We ran HSE06 hybrid DFT on Cu on Ga's site in β-Ga2O3 [C2/m] (charge +1, spin 3/2, on the Ga site with 6 O at a mean 2.00 Å, about Cs symmetry, nucleus: O with 3 Ga at 1.88 to 2.10 Å and 1 Cu at 1.94 Å, 1.94 Å from the atom with the most spin) and found that its ¹⁷O principal hyperfine coupling constant (smallest in magnitude) is -7.91 MHz, its principal component of A(¹⁷O) with the second-largest magnitude is -7.97 MHz, its ¹⁷O A-tensor eigenvalue of largest magnitude is -43.2 MHz and its core contribution to the ¹⁷O Fermi contact term is 9.61 MHz.